At the r²SCAN+rVV10 level, the reaction N-H* + SiH2I2 → N-SiH2I* + HI on amorphous Si₃N₄ film surface with NH₂ and NH site densities of 4.3 and 4.3 nm⁻², respectively (surface cell area 1.16 nm²) (remark: not checked against measurements; its edge-sharing tetrahedra may be unusually reactive; one patch of a glass that a learned potential made; the adsorbed by-product has given its proton to another atom; the slab has a lower form) shows an adsorbed-product state energy with respect to the isolated reactants of -1.51 eV and a reaction energy for desorption of the gaseous product of 1.24 eV.

At the RPBE//rev-vdW-DF2 level, the loss of one CH₃CH(CH₂)CH₃ ligand from Ta(CH₃CH(CH₂)CH₃)F₄* to form TaF₄* and CH₃CH(CH₂)CH₃* on aluminum-terminated Al₃Ta(110) (remark: this method puts whole depositions too far uphill) shows a reaction energy relative to isolated adsorbed species, without coadsorbate interactions of -0.37 eV.

At the optB88-vdW//rev-vdW-DF2 level, HCOOH(ad) → CHOH(ad) + O(ad) on Cp/Mo(110) (Cp precoverage 2.3 × 10¹⁴ cm⁻²) (supercell area of 1.75 nm²) (remark: not checked against measurements) shows a reaction energy relative to isolated adsorbed species, without coadsorbate interactions of -1.29 eV.

At the ωB97M-V//r²SCAN+rVV10 level, the reaction OH* + aniline → NHPh* + H2O on amorphous Si2N2O with 1.7 NH2, 3.4 OH and 3.4 NH per nm² (1.18 nm² cell) (remark: not checked against measurements; its edge-sharing tetrahedra may be unusually reactive; one patch of a glass that a learned potential made; the slab has a lower form) shows an adsorbed-product state energy with respect to the isolated reactants of -0.41 eV, an E(separated products) − E(separated reactants) of 0.07 eV and a reaction energy for desorption of the gaseous product of 0.47 eV.

According to rev-vdW-DF2//r²SCAN+rVV10, the reaction N-H* + HfCp(OMe)3 → N-Hf(OMe)3* + CpH (HfCp(OMe)3 = (cyclopentadienyl)trimethoxohafnium) on AlN(0001) with 3/4 ML NH₂ and 1/4 ML NH₃ on the top-layer Al atoms (surface cell area 1.00 nm²) (remark: not checked against measurements; the polar slab has an unscreened field) has an adsorbed-product state energy with respect to the isolated reactants of -0.71 eV, an E(separated products) − E(separated reactants) of -0.40 eV, an annealed-surface reaction energy, separated reactants to separated products of -0.53 eV and a reaction energy for desorption of the gaseous product of 0.30 eV.

According to HSE06-D3(BJ)//r²SCAN+rVV10, the reaction O-H* + Ru(EtCp)2 → O-Ru(EtCp)* + EtCpH (Ru(EtCp)2 = bis(ethylcyclopentadienyl)ruthenium) at a full inhibitor layer of (dimethylamino)dimethyl(3,3,3-trifluoropropyl)silane (bound by SiMe2(C2H4CF3)(NMe2) + H* → SiC5H10F3* + C2H7N; 0.7 per nm²) on model SiOCH: methylated a-SiO₂, 2.8 Si-CH₃ nm⁻², 1.4 OH nm⁻² (surface cell area 1.45 nm²) (remark: not checked against measurements; includes a rearrangement of the surface; one patch of a glass that a learned potential made; the slab may have a lower form) has an adsorbed-product state energy with respect to the isolated reactants of 1.17 eV and an E(separated products) − E(separated reactants) of 2.48 eV.

According to HSE06-D3(BJ)//r²SCAN+rVV10, the reaction Cl* + H* → HCl(g) (recombinative desorption) at the two atoms of one dimer (Si-Cl and Si-H) on H-precovered Si(001)-(2×1), reaction site excepted, with one C atom in the subsurface directly under the site (2.36 nm² supercell) (remark: not checked against measurements) has a ΔE to the non-interacting products (reaction energy) of 3.16 eV, a reaction energy with products still adsorbed of 2.83 eV and an energy cost of desorbing the gaseous product from the surface of 0.33 eV.

At the optB88-vdW//rev-vdW-DF2 level, Ru(CH₂CHCHCH₂)* → Ru(CH₂CHCHCH)* + H* on Ru(0001) (remark: this method puts whole depositions too far uphill) shows a reaction energy relative to isolated adsorbed species, without coadsorbate interactions of -0.22 eV.

According to optB88-vdW//rev-vdW-DF2, the reaction WH2Cp2* + H* → WH2(Cp)* + CpH* on W(110) (remark: this method puts whole depositions too far uphill) has a reaction energy relative to isolated adsorbed species, without coadsorbate interactions of 0.25 eV.

At the RPBE//rev-vdW-DF2 level, the dissociation of adsorbed Si₂H₆ into adsorbed SiH₃SiH₂ and H on O-covered, Si-terminated tetragonal MoSi₂(112) (7.3 O nm⁻²) (supercell area of 1.24 nm²) (remark: not checked against measurements; the surface itself rearranges; the layer rearranges into a lower form than its reference; the layer has a lower arrangement that the search missed; may include a further rebuilding of the surface) shows a reaction energy relative to isolated adsorbed species, without coadsorbate interactions of -0.84 eV.

At the r²SCAN on r²SCAN+rVV10 geometries level, the reaction Si-C + HF → Si-F + H-C of one molecule with one Si-C bond in bridged organosilica glass (SiCOH) with 25% CH₂ and 75% O bridges (simulated as Si₃₂C₁₆O₄₈H₃₂) (one bond chosen as representative, 1.86 Å long, coordination 2 O + 2 C at the attacked Si and 2 H + 2 Si at the leaving C, angles to the bond at that C 108°, 110°, 118°) (remark: the same calculation in r2SCAN+rVV10 missed its lab check on reaction energies; the glass is a bond-switching model) shows a ΔE_rxn (vs. free molecule + empty glass, negative = favourable) of -0.74 eV.

According to optB88-vdW//rev-vdW-DF2, the C6* ring-to-chain transformation on the Si-terminated (111) surface of NiSi₂ (chain-C6: a chain of bare carbon atoms, ring-C6: a ring of bare carbon atoms) (remark: not checked against measurements; the surface itself rearranges) has a reaction energy relative to isolated adsorbed species, without coadsorbate interactions of -1.87 eV.

At the r²SCAN+rVV10 level, the reaction O-H* + Hf(MeCp)2Me(OMe) → O-Hf(MeCp)2(OMe)* + CH4 (Hf(MeCp)2Me(OMe) = methoxo(methyl)bis(methylcyclopentadienyl)hafnium) on OH-terminated a-MoO₃ (4.1 OH/nm²) as a model for molybdenum native oxide (surface cell area 1.46 nm²) (remark: not checked against measurements; one patch of a glass that a learned potential made) shows an E(separated products) − E(separated reactants) of -2.56 eV and an annealed-surface reaction energy, separated reactants to separated products of -2.68 eV.

According to rev-vdW-DF2, the reaction CHCHCHCHCCHO* + O* → CCHCHCHCCHO* + OH* on Ir(211) (remark: not checked against measurements) has a reaction energy relative to isolated adsorbed species, without coadsorbate interactions of 0.38 eV.

According to rev-vdW-DF2//r²SCAN+rVV10, the reaction [C6H6N]* + HfCl4 → Cl* + [C6H6N]HfCl3 at a full inhibitor layer of aniline (bound by aniline + OH* → C6H6N* + H2O; 4.2 per nm²) on OH-covered Cu₂O(100) (5.6 bridging OH per nm²), a model for native Cu oxide (surface cell area 1.43 nm²) (remark: not checked against measurements) has an E(separated products) − E(separated reactants) of 0.43 eV.

According to RPBE//rev-vdW-DF2, the reaction W(C6H6)2* → W(cyclo[CCHCHCHCHCH])(C6H6)* + H* on Si-terminated tetragonal WSi2(112) (remark: this method puts whole depositions too far uphill) has a reaction energy relative to isolated adsorbed species, without coadsorbate interactions of -1.94 eV.

At the rev-vdW-DF2//r²SCAN+rVV10 level, the reaction GeCl4 → GeCl3* + Cl* on Ge(100)-(2×1), with one H on each dimer atom (1.28 nm² cell) (remark: not checked against measurements) shows an adsorbed-product state energy with respect to the isolated reactants of -0.74 eV.

At the optB88-vdW//rev-vdW-DF2 level, the surface dissociation step RhH(PF₃)₃* + * → Rh(PF₃)₃* + H* on Al/Rh-terminated RhAl(110) (remark: this method puts whole depositions too far uphill) shows a reaction energy relative to isolated adsorbed species, without coadsorbate interactions of -0.18 eV.

At the rev-vdW-DF2//r²SCAN+rVV10 level, the reaction SiMe2(NMe2)2 → C6H17N2Si* + H* (by C-H scission; SiMe2(NMe2)2 = bis(dimethylamino)dimethylsilane) on pristine Co(0001) (surface cell area 0.84 nm²) (remark: not checked against measurements) shows a ΔE, separated reactants → adsorbed products, annealed surface of -1.27 eV.

At the ωB97M-V//r²SCAN+rVV10 level, the reaction Ga(CH3)3(g) + H* → Ga(CH3)2* + CH4(g) (exchange with a surface group; the molecule's C atom bonds to the surface group's H atom, and the rest of the molecule stays on the surface) at a surface N adatom on H-covered GaN(0001)-2×2 with N adatoms (1.05 nm² cell) (remark: not checked against measurements) shows an E(separated products) − E(separated reactants) of -0.87 eV, an E(adsorbed products) − E(separated reactants), before desorption of -1.18 eV and an energy cost of desorbing the gaseous product from the surface of 0.30 eV.

At the RPBE//rev-vdW-DF2 level, Ti(NH)F₄(ads) → TiF₄(ads) + NH(ads) on mixed-terminated (N/Ti) TiN(100) (remark: this method puts whole depositions too far uphill) shows a reaction energy relative to isolated adsorbed species, without coadsorbate interactions of 0.79 eV.

At the optB88-vdW//rev-vdW-DF2 level, the reaction Sc(acac)* → Sc(CH3C(O)CHC(CH2)O)* + H* on Al/Sc-terminated Al3Sc(111) (acac: acetylacetonate) (remark: this method puts whole depositions too far uphill) shows a reaction energy relative to isolated adsorbed species, without coadsorbate interactions of -0.05 eV.

According to r²SCAN+rVV10//rev-vdW-DF2, the reaction CoCp(CO)2* → Co(cyclo[CCHCHCHCH])(CO)2* + H* on Al/Co-terminated CoAl(110) (remark: this method puts whole depositions too far uphill; the program warned about an electronic state; the slab's lower magnetic state isn't used) has a reaction energy relative to isolated adsorbed species, without coadsorbate interactions of -0.61 eV.

At the RPBE//rev-vdW-DF2 level, surface decomposition of COOH* to CO₂* + H* on the Si termination of TiSi₂(111) in the C54 phase (remark: not checked against measurements) shows a reaction energy relative to isolated adsorbed species, without coadsorbate interactions of -0.62 eV.